DFT results

orthorhombic Nb2SrO6 (#62) by r2SCANh => formation energy -3.14 eV/atom
monoclinic Ti4MgN5 (#12) by r2SCAN, for the best-conducting or the mean polarisation (remark: above a zero of ε1 at 2.10 eV that is too damped to count) => energy of the lowest plasmon for the best-conducting or the mean polarisation 11.74 eV
cubic Sc4C3 (#220) by evGW0 from r2SCAN => least direct gap by evGW0 1.09 eV
rhombohedral Y2AsBr2(0001) (#166) by r2SCAN => surface energy 0.02 J/m2
Nb3C (Pmmn) by r2SCAN => root-mean-square Fermi velocity 4.31 10⁵ m/s
W2NiB2 (Immm) by r2SCAN, intrinsic part, bands filled at 300 K => spin Hall conductivity in r2SCAN with the spin along its own flow 234 ħ/e S/cm, spin Hall conductivity in r2SCAN -1337 ħ/e S/cm
Tl4ThSe4 (C2/m) by HSE06+D3 => volume 29.7 Å³/atom
tetragonal Pt8Mg(1 1 0) (#139) by r2SCAN => work function 5.52 eV
tetragonal GaInCuAgTe4 (#82) by r2SCAN's bands fitted to HSE06's (with spin-orbit coupling) => band gap of the bands used, in HSE06 with spin-orbit coupling 1.07 eV
orthorhombic K3AsSe4 (#62) by HSE06 => calculated least direct gap 2.31 eV, density 3.18 g/cm³, energy above competing phases -20 meV/atom
sulvanite NbCu3S4 (#215) by HSEsol => formation energy -0.74 eV/atom
rhombohedral SnTi3Y4O14 (#166) by r2SCAN => density 5.31 g/cm³, energy above competing phases 10 meV/atom, cohesive energy 6.79 eV/atom
monoclinic ZrHf2C2 (#12) by phonons alone in r2SCAN, at 300 K => mean free path of electrons at 300 K in r2SCAN 9.1 nm
delafossite CuAlO2 (R-3m) by HSE06 => lattice thermal conductivity in its best direction at 300 K by the Boltzmann equation in HSE06 77.10 W/(m K)
orthorhombic Ga2Zn3Ca3(0 4 1) (#63) by r2SCAN => surface energy 0.76 J/m2
orthorhombic CrCs2O4(0 1 0) (#62), nonmagnetic calculation by r2SCAN => surface energy 0.25 J/m2
tetragonal CaB2C2(1 0 1) (#140) by r2SCAN => surface energy 1.49 J/m2
Ta8Mn (I4/mmm) by r2SCAN => formation energy 0.03 eV/atom
rhombohedral BaCN2 (#167) by HSE06 => calculated least direct gap 3.28 eV
tetragonal Mn2CoO4 (#141) by Boltzmann equation in r2SCAN+U (remark: without scattering by spins) => ratio of the best direction's lattice thermal conductivity to the worst's at 300 K by the Boltzmann equation in r2SCAN+U 1.62, lattice thermal conductivity in r2SCAN+U at 300 K in the worst direction 13.91 W/(m K), mean lattice thermal conductivity at 300 K by the Boltzmann equation in r2SCAN+U 19.65 W/(m K)
tetragonal Sn4PdNi(1 0 0) (#123), nonmagnetic calculation by r2SCAN => work function 4.44 eV
tetragonal In2AgSbTe2 (#119) by HSE06 => calculated least direct gap 0.47 eV, calculated band gap with spin-orbit coupling 0.24 eV, density 5.73 g/cm³, energy above competing phases 9 meV/atom
monoclinic ZnCa3Si2 (#11) by r2SCAN => mean absorption of a small sphere in water from 400 to 700 nm 13.5 μm² per μm³
orthorhombic ThBa2Se4 (#55) by r2SCAN => electronic permittivity by r2SCAN 5.35